When defect chalcopyrite zinc gallium selenide is calculated with r2SCAN meta-GGA, the distance to the convex hull is 0.0 meV/atom, the cohesive energy is 3.24 eV atom⁻¹ and the calculated density is 5.10 g/cm3. In experiments on it, the density is 5.21 g/cm³ (defect chalcopyrite, structure uncertain). When orthorhombic WMn2B4(0 0 1) [Immm, no. 71] (Mn termination above B) is calculated with r2SCAN meta-GGA, the E_surf is 2.29 J/m2. We ran r2SCAN meta-GGA on MnP-type nickel monosilicide(0 0 1) (Si termination above Ni) and found that its work function φ is 4.51 eV. As measured, NiSi (Pnma) has a work function of 4.84 eV (approximate value). We ran r2SCAN meta-GGA on triclinic TiV15O24 [P1, no. 1] and found that its net magnetic moment μ is 0.06 μ_B/atom.